[transition-state theory on PBE0-D3(BJ)] gas-phase reaction SiH3(NHEt) → SiH4 + HN=CHMe (remark: not checked against measurements): log10 of the high-pressure rate constant in s⁻¹ (200 °C) = -20.9, log10 of the high-pressure rate constant in s⁻¹ (300 °C) = -15.0, log10 of the high-pressure rate constant in s⁻¹ (400 °C) = -10.9
[r²SCAN + Landauer transport] N-terminated rock-salt TaN(111) / bcc Mo(110) junction, from bottom to top, interface supercell of 5:6 surface cells, strain no more than 0.7%, close-packed rows 19° off those of the crystal before (remark: this method missed its lab check on sharp joins of pure metals; an idealized interface): specific resistance = 1.78 fΩ m², mean electron reflection probability (incident from the lower TaN) = 76.3 %, mean electron reflection probability (incident from the upper Mo) = 65.7 %, Landauer conductance per area = 0.3997 ×10¹⁵ S/m²
[r2SCAN] nitrogen substituting for oxygen in amorphous indium gallium zinc oxide (In:Ga:Zn = 1:1:4), on a fourfold-coordinated O site with Zn neighbors at 1.94, 1.99, 2.01 and 2.02 Å in the defect-free host (remark: a learned potential made the glass; not checked against measurements, and a related check on crystals missed; a single hole may be bound too weakly; one site in one model; may include the glass's own relaxation; in a larger cell the conduction band may take its electrons): transition level below conduction band (0/-1) = 0.33 eV, transition level above valence band (0/-1) = 0.92 eV
[rev-vdW-DF2] surface reaction Al(CH3)3Cl* + Ir(CO)3* ⟶ Ir(CH3)(CO)3* + Al(CH3)2Cl* on the Al/Ir-terminated IrAl(110) slab (remark: this method puts whole depositions too far uphill): reaction energy (each species adsorbed separately) = -0.86 eV
[HSE06 (partly with r²SCAN force constants) + T-matrix and Boltzmann transport] zinc-blende BP [F-43m], interstitial C, charge +1, 1 unpaired electron, no free-carrier scattering, 1e20 defects/cm³ (remark: the same calculation in r2SCAN missed its lab check on dopants that give free carriers; leaves out scattering by the defect's spin or reorientation; from a small supercell, whose images affect the defect strongly): reduction of the lattice thermal conductivity at 300 K = 62 %, added thermal resistivity at 300 K = 3.1 m K/kW
[B2GP-PLYP-D3(BJ)//ωB97X-D3(BJ)] dissociative (e,2e) reaction of gas-phase Mn(OAc)2 leading to neutral Mn(OAc) and structurally rearranged OAc⁺ (remark: not checked against measurements): thermochemical threshold energy at 0 K = 12.45 eV
[r2SCAN] W [Im-3m], freestanding 0.67-nm-thick (110)-oriented thin film, 3 layers of atoms, upper face decorated with ordered fluorine adatoms (7 nm⁻²), J ∥ [1-1-1], T = 300 K, decomposed by projected weight in spheres around the atoms: share of the ballistic conductance (on the adsorbed F) = 2.7 %, share of the ballistic conductance (layer 1 from the top) = 38.9 %, share of the ballistic conductance (layer 2 from the top) = 18.8 %, share of the ballistic conductance (layer 3 from the top) = 39.6 %
[transition-state theory on ωB97M-V//PBE0-D3(BJ)] gas-phase reaction Si(nPr)(OMe)3 → SiH(OMe)3 + propene (remark: not checked against measurements): log10 of the high-pressure rate constant in s⁻¹ (200 °C) = -23.6, log10 of the high-pressure rate constant in s⁻¹ (300 °C) = -17.2, log10 of the high-pressure rate constant in s⁻¹ (400 °C) = -12.7
[RPBE on r²SCAN geometries] TaSi2 [P6222], nickel interstitial (Ni_i) (remark: not checked against measurements): solution energy (against bulk Ni) = 1.12 eV
[r2SCAN] beta-Si3N4, boron-carbon pair (BSi–CN), charge +1, C1 symmetry, atom: the defect's C, with 1 N and 2 Si as neighbours: on-site force constant (stiffest axis, with all other atoms held) = 31.5 eV/Å², on-site force constant (middle axis, with all other atoms held) = 21.8 eV/Å², on-site force constant (softest axis, with all other atoms held) = 11.3 eV/Å²
[harmonic transition-state theory on optB88-vdW//rev-vdW-DF2] surface reaction CHC_ads → CH_ads + C_ads at the Si-terminated (110) surface of Mo3Si (remark: the same calculation in rev-vdW-DF2 missed its lab check on barriers): log10 of the forward rate constant in s⁻¹ (200 °C) = -3.1, log10 of the forward rate constant in s⁻¹ (300 °C) = -0.2, log10 of the forward rate constant in s⁻¹ (400 °C) = 1.9, log10 of the backward rate constant in s⁻¹ (300 °C, per site at unit coverages) = 6.8
[CCSD(T)//ωB97X-D3(BJ)] ion-pair production in the gas phase (e + Al(SiH3)2 → Al(SiH3)⁺ + SiH3⁻ + e) (remark: not checked against measurements): thermochemical threshold energy at 0 K = 7.71 eV
[r²SCAN+rVV10] amorphous SiO2 with 4.1 OH per nm², reaction O-H* + RuCpEt(CO)2 → O-RuEt(CO)2* + CpH (RuCpEt(CO)2 = dicarbonyl(cyclopentadienyl)(ethyl)ruthenium) at a full inhibitor layer of (dimethylamino)trimethylsilane (bound by SiMe3(NMe2) + H* → SiC3H9* + C2H7N; 2.8 per nm²), 1.45 nm² cell (remark: not checked against measurements; one patch of a glass that a learned potential made; the separated products may be too high; the slab has a lower form): reaction energy (from the separated reactants to the separated products) = 2.63 eV
[rev-vdW-DF2] SiH3OCH(CH3)2 adsorbed on Si-terminated C54-TiSi2(111) (remark: this method missed its lab check on binding energies): harmonic free energy of adsorption at 10 Pa (200 °C) = 0.62 eV, harmonic free energy of adsorption at 10 Pa (300 °C) = 0.89 eV, harmonic free energy of adsorption at 10 Pa (400 °C) = 1.15 eV
[r2SCAN] nitrogen substituting for oxygen in amorphous indium gallium zinc oxide (In:Ga:Zn = 2:1:1), original O-site coordination: Ga, Zn and In at 1.84, 1.86 and 2.14 Å, respectively (remark: a learned potential made the glass; not checked against measurements, and a related check on crystals missed; a single hole may be bound too weakly; one site in one model): transition level below conduction band (0/-1) = 0.67 eV, transition level above valence band (0/-1) = 0.65 eV
[RPBE] a single Cu adatom on Co(0001) with Mn in a quarter of its top layer (remark: the added element's arrangement is assumed): distance to the nearest Co atom (at its lowest site) = 2.44 Å, height above the clean surface's outermost atom (at its lowest site) = 1.55 Å, Bader charge (at its lowest site) = -0.06 e, magnitude of its Hirshfeld spin moment (at its lowest site) = 0.12 μB
[r²SCAN+rVV10] a-InGaZnO4 slab with 6.9 surface OH per nm², HfCl4 adsorbed, simulation cell cross-section 1.16 nm² (remark: includes a rearrangement of the surface; one patch of a glass that a learned potential made; the adsorbed molecule has a nearly broken bond; the slab has a lower form): change in the cell's dipole moment on adsorption (positive if its positive end points outward) = -0.52 e Å, zero-point correction to the adsorption energy = 0.06 eV, harmonic entropy of adsorption (250 °C, 1 bar) = -207 J/(mol K)
[rev-vdW-DF2] Br in place of one Si atom 0.4 Å below the Si-terminated ZrSi2(021) surface, axes c < a < b: height of Br above the clean surface's top atoms = 0.18 Å, displacement of Br from the lattice site = 0.66 Å, distance from Br to the nearest Zr = 2.94 Å, distance from Br to the nearest Si = 3.17 Å, Bader charge of Br = -0.63 e, largest displacement of a host atom = 0.21 Å
[LAK on r²SCAN geometries] amorphous In-Ga-Zn oxide (In:Ga:Zn = 1:3:2), H atom (of a hydroxyl; nearest O at 0.966 and 2.20 Å; its O has Ga at 1.89 Å (which has 4 O), Zn at 2.19 Å (5 O)) at interstitial H (charge -1; as a hydroxyl; nearest metals Ga at 2.4 Å, Zn at 2.7 Å, Ga at 2.9 Å, In at 3.1 Å and In at 3.2 Å) (remark: such values missed their lab check, which had only other elements; a learned potential made the glass; metals trap two of the electrons, and in HSE06 such forms are almost never as stable as charge +1; includes a lasting rearrangement of the glass): quadrupole coupling C_Q of ²H = 0.302 MHz, field-gradient asymmetry η = 0.04
[PBEsol (partly with r²SCAN force constants) + T-matrix and Boltzmann transport] alpha-Al2O3 [R-3c], fluorine on the oxygen site (FO), 1×10²⁰ cm⁻³ defects in the -1 charge state, F displaced on relaxation into an interstitial–vacancy-like pair, without phonon–carrier scattering (remark: the same calculation in r2SCAN missed its lab check on dopants that give free carriers; the defect's scattering is probably a little low): mean phonon-defect scattering rate from the force-constant change alone (2 THz) = 12 ns⁻¹, mean phonon-defect scattering rate from the force-constant change alone (3 THz) = 300 ns⁻¹, mean phonon-defect scattering rate from the force-constant change alone (4 THz) = 190 ns⁻¹, mean phonon-defect scattering rate from the force-constant change alone (6 THz) = 160 ns⁻¹, mean phonon-defect scattering rate from the force-constant change alone (8 THz) = 140 ns⁻¹, mean phonon-defect scattering rate from the force-constant change alone (12 THz) = 170 ns⁻¹
[PBE0-D3(BJ) on r²SCAN+rVV10 geometries] B-doped silica glass with B/Si = 4/15 (simulated as Si30B8O72), reaction B-O + H2O → B-OH + H-O of one molecule with one B-O bond, one site chosen for a low-lying TS, bond length 1.36 Å, attacked B neighbors: 3 O, leaving O neighbors: 1 B + 1 Si, B–O–Si angle: 141° (remark: barely checked against measurements; the glass is a bond-switching model; probably about 0.2 eV too low, to judge by coupled cluster on molecules): transition-state energy (relative to the free gas and the empty glass) = 0.38 eV, activation barrier (from the molecule's lowest state beside the bond) = 0.88 eV
[one-shot HSE06 on r²SCAN+rVV10 orbitals and geometries] slab model of the antipolar orthorhombic Pbca ZrO2 (211) surface (free-standing, 5 cation layers), planes indexed in a 10.1 × 5.3 × 5.1 Å lattice, strained by +3% along both in-plane axes, bare surfaces (remark: this method missed its lab check; the k-mesh can miss a band edge): ionisation energy (from the bulk band edge, mean of both faces) = 7.55 eV
[r2SCAN] InP [F-43m], under (110)[1-10] shear, all other stress components relaxed: volume change (at 1.4% shear strain) = 0.0 %, volume change (at 3.5% shear strain) = -0.1 %, volume change (at 7% shear strain) = -0.2 %, volume change (at 10.5% shear strain) = -0.3 %, volume change (at 14% shear strain) = -0.6 %, volume change (at 17.5% shear strain) = -1.0 %
[scalar-relativistic LDA] pair of neutral Ar and Ga atoms in vacuum, b = 0 trajectory on the lowest electronic state found, as a function of relative translational energy (remark: not checked against measurements): distance of closest approach (at 1 eV) = 2.129 Å, distance of closest approach (at 3 eV) = 1.859 Å, distance of closest approach (at 10 eV) = 1.548 Å, distance of closest approach (at 30 eV) = 1.271 Å, distance of closest approach (at 100 eV) = 0.970 Å, distance of closest approach (at 300 eV) = 0.720 Å